DFT results

[PBEsol] wurtzite GaN with Ca on 25% of the cation sites and Ti on 25% of the cation sites, stress-free, one quasi-random Ga24Ca12Ti12N48 cell, single domain (remark: not checked against measurements): piezoelectric coefficient e33 = 1.53 C/m2, piezoelectric coefficient e31 = -0.47 C/m2, piezoelectric coefficient e15 = -0.26 C/m2, effective piezoelectric stress coefficient e31,f of a clamped film = -1.37 C/m2
[r2SCAN] Mg-Zr co-doped wurtzite AlN with 16.7% Mg and 16.7% Zr on the cation sites, fully relaxed, single Al32Mg8Zr8N48 SQS, single domain (remark: not checked against measurements): piezoelectric coefficient e33 = 2.29 C/m2, piezoelectric coefficient e31 = -0.67 C/m2, piezoelectric coefficient e15 = -0.29 C/m2, effective piezoelectric stress coefficient e31,f of a clamped film = -1.83 C/m2
[r2SCAN] polar orthorhombic (Pca21) HfO2 with La on 6.25% of the cation sites and Nb on 6.25% of the cation sites, zero stress, single Hf28La2Nb2O64 SQS, single domain, axis 1 ∥ long axis, axis 3 ∥ P (fluorite reference) (remark: not checked against measurements): piezoelectric coefficient e33 = -1.51 C/m2, piezoelectric coefficient e31 = -2.32 C/m2, piezoelectric coefficient e32 = -1.57 C/m2, piezoelectric coefficient e15 = -0.36 C/m2, piezoelectric coefficient e24 = 0.67 C/m2
[HSE06] C-doped polar orthorhombic ZrO2 (Pca2₁) with C on 3.12% of cation sites, zero stress, single Zr31CO64 SQS, single domain, axis 1 ∥ long axis, axis 3 ∥ P (fluorite reference) (remark: not checked against measurements): piezoelectric coefficient e33 = -1.06 C/m2, piezoelectric coefficient e31 = -1.81 C/m2, piezoelectric coefficient e32 = -1.58 C/m2, piezoelectric coefficient e15 = -0.31 C/m2, piezoelectric coefficient e24 = 0.52 C/m2
[r2SCAN] polar orthorhombic Pca2_1 phase of HfO2 with 12.5% of its cations replaced by Y clustered on neighbouring sites and 3.12% of its O sites vacant for charge compensation, fully relaxed (zero stress), Hf28Y4O62 supercell, single ferroelectric domain, Voigt axes 1 ∥ long lattice vector and 3 ∥ P counted from fluorite (remark: not checked against measurements; functionals disagree widely): piezoelectric coefficient e33 = 0.52 C/m2
[r²SCAN+rVV10] wurtzite AlN with Zn on 6.25% of the cation sites and W on 2.08% of the cation sites, stress-free, one quasi-random Al44Zn3WN48 cell, single domain (remark: not checked against measurements): piezoelectric coefficient e33 = 1.54 C/m2, piezoelectric coefficient e31 = -0.60 C/m2, piezoelectric coefficient e15 = -0.30 C/m2, effective piezoelectric stress coefficient e31,f of a clamped film = -1.07 C/m2
[PBEsol] polar orthorhombic (Pca21) HfO2 with Lu on 3.12% of the cation sites and Nb on 3.12% of the cation sites, zero stress, single Hf30LuNbO64 SQS, single domain, axis 1 ∥ long axis, axis 3 ∥ P (fluorite reference) (remark: not checked against measurements): piezoelectric coefficient e33 = -1.33 C/m2, piezoelectric coefficient e31 = -1.63 C/m2, piezoelectric coefficient e32 = -1.43 C/m2, piezoelectric coefficient e15 = -0.24 C/m2, piezoelectric coefficient e24 = 0.70 C/m2
[PBEsol] Ca-Si co-doped wurtzite AlN with 8.33% Ca and 8.33% Si on the cation sites, (0001) film, biaxial strain ε = -1%, one Al40Ca4Si4N48 quasirandom cell, no domain walls (remark: not checked against measurements): piezoelectric coefficient e33 = 1.39 C/m2, piezoelectric coefficient e31 = -0.61 C/m2, piezoelectric coefficient e15 = -0.47 C/m2, effective piezoelectric stress coefficient e31,f of a clamped film = -1.07 C/m2
[r2SCAN] Mg-Ti co-doped wurtzite GaN with 12.5% Mg and 12.5% Ti on the cation sites, fully relaxed, single Ga36Mg6Ti6N48 SQS, single domain (remark: not checked against measurements): piezoelectric coefficient e33 = 1.03 C/m2, piezoelectric coefficient e31 = -0.41 C/m2, piezoelectric coefficient e15 = -0.22 C/m2, effective piezoelectric stress coefficient e31,f of a clamped film = -0.76 C/m2
[r²SCAN+rVV10] Zn-Hf co-doped wurtzite GaN with 25% Zn and 25% Hf on the cation sites, fully relaxed, single Ga24Zn12Hf12N48 SQS, single domain (remark: not checked against measurements): piezoelectric coefficient e33 = 2.51 C/m2, piezoelectric coefficient e31 = -0.51 C/m2, piezoelectric coefficient e15 = -0.27 C/m2, effective piezoelectric stress coefficient e31,f of a clamped film = -2.01 C/m2
[PBEsol] wurtzite GaN with Li on 4.17% of the cation sites and Zr on 8.33% of the cation sites, stress-free, one quasi-random Ga42Zr4Li2N48 cell, single domain (remark: not checked against measurements): piezoelectric coefficient e33 = 1.06 C/m2, piezoelectric coefficient e31 = -0.46 C/m2, piezoelectric coefficient e15 = -0.29 C/m2, effective piezoelectric stress coefficient e31,f of a clamped film = -0.80 C/m2
[r²SCAN+rVV10] polar orthorhombic (Pca21) ZrO2 with Ge on 6.25% of the cation sites, (111) film at +1% biaxial strain, one quasi-random Zr30Ge2O64 cell, single domain, axis 1 the long one and 3 along the polarization as counted from fluorite (remark: not checked against measurements): piezoelectric coefficient e33 = -1.94 C/m2, piezoelectric coefficient e31 = -2.56 C/m2, piezoelectric coefficient e32 = -2.19 C/m2, piezoelectric coefficient e15 = -0.46 C/m2, piezoelectric coefficient e24 = 0.93 C/m2